rev-vdW-DF2//r2SCAN+rVV10 gives SiHCl3 adsorbed on bare rutile SnO2(110) (coverage 0.78 per nm², reacted: split into SiCl3 (on O) and H (on O), 1 Si-H bond opened) (remark: not checked against measurements; electrons probably enter the slab's conduction band, so it's sensitive to the cell and method; depends on the slab's thickness; other products may be lower) an E_ads for reactive adsorption from the gas phase (negative if exothermic) of -3.59 eV.

RPBE-D3//r2SCAN+rVV10 gives HBr adsorbed on InP(100)-(2×2), ending in P dimers with one H each (coverage 0.72 per nm², reacted: split into Br (on In) and H (on P), 1 Br-H bond opened) (remark: not checked against measurements; other products may be lower) an E_ads for reactive adsorption from the gas phase (negative if exothermic) of -1.10 eV.

HSE06-D3//r2SCAN+rVV10 gives adsorption structure of CF on bare, non-hydroxylated m-HfO2(-111) (coverage 0.76 per nm², reacted: split into C (on Hf and O) and F (on Hf), 1 C-F bond opened) (remark: not checked against measurements; other products may be lower) an E_ads for reactive adsorption from the gas phase (negative if exothermic) of -3.88 eV.

r2SCAN+rVV10 predicts that HNMe2 adsorbed on chlorinated α-Al2O3(0001), with 5.1 terminal Cl and 5.1 bridging OH per nm² (coverage 0.73 per nm², reacted: C2H8N (with H from the surface, unbound)) (remark: not checked against measurements; other products may be lower) has an E_ads for reactive adsorption from the gas phase (negative if exothermic) of -2.11 eV.

rev-vdW-DF2//r2SCAN+rVV10 gives Ti(NMe2)4 adsorbed on fluorinated rutile TiO2(110), with 5.2 terminal F and 5.2 bridging F per nm² (coverage 0.87 per nm², reacted: its Ti on 2 F, rearranged, and in the adsorbate 1 N-N bond formed) (remark: not checked against measurements; electrons probably enter the slab's conduction band, so it's sensitive to the cell and method; depends on the slab's thickness; the surface is metastable, as it has a lower form; other products may be lower) an E_ads for reactive adsorption from the gas phase (negative if exothermic) of -2.59 eV.

vdW-DF2 gives trisilylamine adsorbed on bare Pd(111) (coverage 0.95 per nm², reacted: split into Si3NH6 (on Pd) and 3 × H (on Pd), 3 Si-H bonds opened) (remark: the same calculation in r2SCAN+rVV10 missed its lab check) an E_ads for reactive adsorption from the gas phase (negative if exothermic) of -2.36 eV.

r2SCAN+rVV10 predicts that adsorbed atomic N on substrate-free monolayer MoSe2 (coverage 0.66 per nm², reacted: SeN (with Se from the surface, on Mo)) (remark: not checked against measurements; other products may be lower) has an E_ads for reactive adsorption from the gas phase (negative if exothermic) of -2.74 eV.

RPBE-D3//r2SCAN+rVV10 predicts that B2H6 on a fluorinated bixbyite Y2O3(111) slab with 3.1 F in bridging sites per nm² (coverage 0.52 per nm², reacted: 1 of its B on 1 O and 1 Y, 1 of its B on 1 Y, 2 of its H on 1 Y, rearranged, and in the adsorbate 1 B-H bond opened) (remark: not checked against measurements; other products may be lower) has an E_ads for reactive adsorption from the gas phase (negative if exothermic) of -1.61 eV.

rev-vdW-DF2//r2SCAN+rVV10 gives ClF3 adsorbed on Si(111) with monolayer CH3 termination of the top Si atoms (coverage 0.87 per nm², reacted: split into FCl (unbound), CH3F (with CH3 from the surface, unbound) and F (on Si), 2 Cl-F bonds opened) (remark: not checked against measurements) an E_ads for reactive adsorption from the gas phase (negative if exothermic) of -4.34 eV.

rev-vdW-DF2 predicts that TaCl5 adsorbed on bare Ti(0001) (coverage 0.84 per nm², reacted: split into TaCl3 (on Ti) and 2 × Cl (on Ti), 2 Ta-Cl bonds opened) (remark: the same calculation in r2SCAN+rVV10 missed its lab check; the program warned about an electronic state; other products may be lower) has an E_ads for reactive adsorption from the gas phase (negative if exothermic) of -7.35 eV.

HSE06-D3//r2SCAN+rVV10 gives EtOH adsorbed on β-Si3N4(0001) with 6.0 Cl and 6.0 NH per nm² (coverage 0.67 per nm², reacted: split into C2H5O (on Si) and HCl (with Cl from the surface, unbound), 1 O-H bond opened) (remark: not checked against measurements; other products may be lower) an E_ads for reactive adsorption from the gas phase (negative if exothermic) of -0.54 eV.

rev-vdW-DF2//r2SCAN+rVV10 gives GaMe3 adsorbed on bare rutile GeO2(110) (coverage 0.93 per nm², reacted: split into GaC2H6 (on O) and CH3 (on Ge), 1 Ga-C bond opened) (remark: not checked against measurements; depends on the slab's thickness; other products may be lower) an E_ads for reactive adsorption from the gas phase (negative if exothermic) of -2.54 eV.

ωB97M-V//r2SCAN+rVV10 gives ZnEt2 adsorbed on GaN(0001), with three F for every four top Ga atoms (coverage 0.95 per nm², reacted: split into ZnC2H5 (on F) and C2H5 (on Ga), 1 Zn-C bond opened) (remark: not checked against measurements; the slab has an unscreened polarization field; other products may be lower) an E_ads for reactive adsorption from the gas phase (negative if exothermic) of -3.34 eV.

RPBE-D3//r2SCAN+rVV10 predicts that ZrCl4 adsorbate on zinc-blende ZnS(110) carrying one H2S per outermost Zn, a third of them dissociated (SH + H) (coverage 0.82 per nm², reacted: its Zr on 2 S, 1 of its Cl on 1 Zn, H2S came loose from the slab, and in the surface 1 S-Zn and 1 S-H bonds opened and 1 S-H bond formed) (remark: not checked against measurements; other products may be lower) has an E_ads for reactive adsorption from the gas phase (negative if exothermic) of -0.86 eV.

ωB97M-V//r2SCAN+rVV10 predicts that Zr(NMe2)4 adsorbed on Ge(100)-(2×1), with one OH and one H on each dimer, and every OH on the same side of the row (coverage 0.78 per nm², reacted: ZrC8H25N4 (with H from the surface, on O)) (remark: not checked against measurements; other products may be lower) has an E_ads for reactive adsorption from the gas phase (negative if exothermic) of -2.79 eV.

rev-vdW-DF2//r2SCAN+rVV10 predicts that Si2H6 bound to hydroxylated bixbyite-phase In2O3(111), areal density of bridging OH 3.4/nm² (coverage 0.56 per nm², reacted: split into 2 × SiH3 (on O), 1 Si-Si bond opened) (remark: not checked against measurements; electrons probably enter the slab's conduction band, so it's sensitive to the cell and method; other products may be lower) has an E_ads for reactive adsorption from the gas phase (negative if exothermic) of -2.53 eV.

vdW-DF2 gives SiH2Cl2 adsorbate on the clean (10-10) surface of ruthenium (coverage 1.09 per nm², reacted: split into SiH (on Ru), H (on Ru) and 2 × Cl (on Ru), 1 Si-H and 2 Si-Cl bonds opened) (remark: the same calculation in r2SCAN+rVV10 missed its lab check; other products may be lower) an E_ads for reactive adsorption from the gas phase (negative if exothermic) of -2.90 eV.

rev-vdW-DF2 predicts that acetic acid adsorbed on Pt(111), with a quarter layer of O in fcc hollows (2×2) (coverage 0.94 per nm², reacted: split into C2H3O (on O and Pt) and OH (on Pt), 1 C-O bond opened) (remark: not checked against measurements; other products may be lower) has an E_ads for reactive adsorption from the gas phase (negative if exothermic) of -0.68 eV.

vdW-DF2 gives Hf(NMe2)4 on bare IrO2(110) (coverage 0.83 per nm², reacted: split into HfC8H23N4 (on Ir and O) and H (on Ir), 1 C-H bond opened) (remark: the same calculation in r2SCAN+rVV10 missed its lab check; the thin slab distorts) an E_ads for reactive adsorption from the gas phase (negative if exothermic) of -5.73 eV.

rev-vdW-DF2//r2SCAN+rVV10 predicts that HBr adsorbed on AlN(0001) with OH on 3/4 of the top Al atoms and H2O on the remaining 1/4 (coverage 1.00 per nm², reacted: split into Br (unbound) and H (on O), 1 Br-H bond opened) (remark: not checked against measurements; the slab has an unscreened polarization field; the surface is metastable, as it has a lower form; other products may be lower) has an E_ads for reactive adsorption from the gas phase (negative if exothermic) of -1.05 eV.

r2SCAN+rVV10 gives enol-form 1,1,1,5,5,5-hexafluoroacetylacetone on bare MgO(100) (coverage 0.71 per nm², reacted: split into C5HO2F6 (on Mg) and H (on O), 1 O-H bond opened) (remark: not checked against measurements; other products may be lower) an E_ads for reactive adsorption from the gas phase (negative if exothermic) of -2.21 eV.

RPBE-D3//r2SCAN+rVV10 gives XeF2 on pristine hexagonal wurtzite ZnO(10-10) (coverage 0.75 per nm², reacted: split into Xe (on Zn) and 2 × F (on Zn), 2 Xe-F bonds opened) (remark: not checked against measurements; other products may be lower) an E_ads for reactive adsorption from the gas phase (negative if exothermic) of -2.49 eV.

RPBE-D3//r2SCAN+rVV10 predicts that Si2H6 on a fluorinated β-Ga2O3(010) slab with 2.9 terminal and 8.7 bridging F per square nanometre (coverage 0.73 per nm², reacted: split into SiH2F (with F from the surface, on O) and SiH4 (unbound), 1 Si-H and 1 Si-Si bonds opened and 1 Si-H bond formed) (remark: not checked against measurements; the surface is metastable, as it has a lower form; other products may be lower) has an E_ads for reactive adsorption from the gas phase (negative if exothermic) of -1.20 eV.

r2SCAN+rVV10 predicts that hexafluorobutadiene adsorbed on bare hexagonal La2O3(0001) (coverage 0.83 per nm², reacted: split into 3 × F (on La) and C4F3 (on La and O), 3 C-F bonds opened) (remark: not checked against measurements; other products may be lower) has an E_ads for reactive adsorption from the gas phase (negative if exothermic) of -5.52 eV.

ωB97M-V//r2SCAN+rVV10 predicts that CF2 on GaAs(100)-(2×2) whose outermost layer consists of As-S pairs (coverage 0.78 per nm², reacted: its C on 1 As and 1 S, inserted into a surface bond, and in the surface 1 As-S bond opened) (remark: not checked against measurements; other products may be lower) has an E_ads for reactive adsorption from the gas phase (negative if exothermic) of -1.90 eV.

r2SCAN+rVV10 gives InMe3 adsorbed on bare diamond(100), with symmetric dimers (2×1) (coverage 0.99 per nm², reacted: split into InCH3 (on C) and 2 × CH3 (on C), 2 In-C bonds opened) (remark: this method missed its lab check) an E_ads for reactive adsorption from the gas phase (negative if exothermic) of -6.09 eV.

HSE06-D3//r2SCAN+rVV10 gives AsH3 adsorbed on bare Si0.5Ge0.5(100), with buckled dimers (p(2×2)) (coverage 0.82 per nm², reacted: split into AsH2 (on Si) and H (on Si), 1 As-H bond opened) (remark: the same calculation in r2SCAN+rVV10 missed its lab check; one random arrangement of the alloy; other products may be lower) an E_ads for reactive adsorption from the gas phase (negative if exothermic) of -1.99 eV.